First-principles data

Within RPBE ΔSCF on r2SCAN+rVV10 geometries, a surface Si atom (bonded to 4 Ni, and to O of the adsorbate; level with the adsorbate-free surface's top heavy atom) beside intact adsorbed O2 on pristine (010) facet of Pnma NiSi (smallest lattice constant b) (coverage 0.89 × 10¹⁴ cm⁻²) (remark: its lab check passed, but had no case like this; the thin slab distorts; the surface is metastable, as it has a lower form; at best metastable, as a reacted form is lower) is found to have a Si 2p3/2 core-electron binding energy (CEBE) from E_F on a scale anchored to one measured line of 99.68 eV and a XPS chemical shift of Si 2p3/2 from the substrate component of 0.00 eV.
tetragonal (P42/nmc) ZrO2 with Gd on 6.25% of the cation sites and compensating vacancies on 1.56% of the O sites (clamped to the polar phase's (111) plane at 0% biaxial strain, in its own lowest orientation, one quasi-random Zr30Gd2O63 cell) was studied in r2SCAN+rVV10, where its volume per cation equals 33.93 Å3 and its in-plane film stress, averaged over the two in-plane directions (tensile > 0) equals 0.6 GPa.
the reaction CH3O* → CH3* + O* on Co/Si-terminated CoSi(100) was studied in harmonic transition-state theory on RPBE//rev-vdW-DF2, where its log10 k_f(200 °C) in s⁻¹ equals -2.9, its log10 k_f(300 °C) in s⁻¹ equals -0.1, its log10 k_f(400 °C) in s⁻¹ equals 1.9 and its log10 of the reverse rate constant in s⁻¹ at 300 °C, per site at unit coverages equals -2.5.
Within HSE06, a N(O)-P(Si) pair in α-quartz silicon(IV) oxide (charge +1, spin 1/2, about C1 symmetry, nucleus: O with 1 P at 1.53 Å and 1 Si at 1.67 Å, 2.52 Å from the atom with the most spin) is found to have a Fermi contact hyperfine coupling a_iso of ¹⁷O of -16.3 MHz, an anisotropic ¹⁷O hyperfine coupling constant b (A∥ = a + 2b) of -7.65 MHz, a ¹⁷O NQCC of -7.24 MHz, an asymmetry parameter of the electric-field-gradient (EFG) tensor of 0.23, an integrated spin magnetization in the atom's Voronoi volume of 0.039 electrons and a site-projected net spin of s character (PAW sphere) of 0.002 electrons.
Within transition-state theory on r2SCAN+rVV10, H2O adsorbed on a full inhibitor layer of trimethoxy(propyl)silane (bound by Si(nPr)(OMe)3 → SiC5H13O2* + CH2O* + ½ H2; 2.0 per nm²) on Mo(110) (clean surface) (A = 1.54 nm², P = 10 Pa) (remark: this method missed its lab check on layers' densities and losses) is found to have a log₁₀ of the equilibrium fractional surface coverage of the undissociated molecule at 250 °C, reactions excluded of -6.9.
Within r2SCAN+rVV10 on rescaled rev-vdW-DF2 geometries, Si substituting for one W atom at a depth of 1.5 Å in W(100) (remark: the same calculation in rev-vdW-DF2 missed its lab check on pure metals) is found to have a formation energy of substitutional Si on the W site (referenced to the elemental solids) of 0.48 eV and a segregation energy relative to the equivalent site 4.6 Å below the surface (negative if this site is favored) of -0.43 eV.
Ta2NiSe5 (Cmcm) (r2SCAN structure, axes a < b < c) was studied in LAK + Boltzmann transport with a constant mean free path (remark: the same calculation in r2SCAN missed its lab check; without dispersion, so weakly bound layers or chains may lie too far apart; the mean Hall coefficient's sign depends on the scattering that is assumed; so anisotropic that a polycrystal's value can lie far from the mean), where its weak-field ordinary Hall coefficient at 295 K with the magnetic field along the a axis equals -25.0 ×10⁻¹⁰ m³/C, its 295 K ordinary Hall coeff. (low field, B along b, − for electrons, + for holes) equals 96.7 ×10⁻¹⁰ m³/C, its low-field ordinary R_H (295 K, H ∥ c) equals -143 ×10⁻¹⁰ m³/C and its directional mean of the ordinary Hall coefficient for ω_cτ ≪ 1 at 295 K (R_H < 0 for electrons) equals -23.9 ×10⁻¹⁰ m³/C.
Within r²SCAN, one K interstitial in phosphorus-doped silica glass with one P per eight Si (q = +1, cell-to-cell mean) (remark: the glass is a bond-switching model) is found to have a Bader net charge q_B of K at the top of the migration barrier of 0.89 e, a total spin magnetic moment at the top of the migration barrier of 0 μB, a d_NN(K) at the migration transition state of 2.53 Å and a host strain energy at the saddle point of the hop of 0.54 eV.
Within HSE06 on r2SCAN geometries, an O atom (bonded to 1 In and 2 Ga; to 1 In and 3 Ga without the defect; 2.73 Å from the defect) at an O vacancy holding one H (charge +1; as H on metal; the missing O was bonded to 3 Ga; nearest metals Ga at 1.8 Å, Ga at 2.3 Å, Ga at 2.8 Å, Ga at 3.0 Å and Ga at 3.1 Å) in amorphous In-Ga-Zn oxide (In:Ga:Zn = 1:4:1) (remark: such values missed their lab check; a learned potential made the glass) is found to have a ¹⁷O QCC (C_Q) of 2.81 MHz.
Within PBE0-D3(BJ)//ωB97X-D3(BJ), the post-reaction complex for the gas-phase ligand metathesis Pt(CH2CHCH2)2 + Al(CH3)3 → Pt(CH2CHCH2)(CH3) + Al(CH2CHCH2)(CH3)2 (multiplicity = 1) (remark: not checked against measurements) is found to have an enthalpy change from the free reactants at 298 K of -62.5 kJ mol⁻¹.
Within HSE06 + Boltzmann transport with a constant mean free path, Nb2Te3 (C2/m) (relaxed using the r2SCAN functional, b the shortest axis and a the longest) (remark: the same calculation in r2SCAN missed its lab check; without dispersion, so weakly bound layers or chains may lie too far apart; the mean Hall coefficient's sign depends on the scattering that is assumed; so anisotropic that a polycrystal's value can lie far from the mean) is found to have a directional mean of the ordinary Hall coefficient for ω_cτ ≪ 1 at 295 K (R_H < 0 for electrons) of -6.02 ×10⁻¹⁰ m³/C.
Within optB88-vdW//r2SCAN+rVV10, the reaction O-H* + HfCp2Cl2 → O-Hf(C5H5)2Cl* + HCl (HfCp2Cl2 = dichlorobis(cyclopentadienyl)hafnium) on H/O/TiN(111) with a full O layer on the next-layer N sites and an H:O ratio of 1:3, H sitting on O (in-plane cell area 0.93 nm²) (remark: not checked against measurements) is found to have a ΔE_r for forming the adsorbed products from the non-interacting reactants of -0.08 eV, a reaction energy from the separated reactants to the separated products of 0.42 eV and a ΔE_des (gaseous product) of 0.49 eV.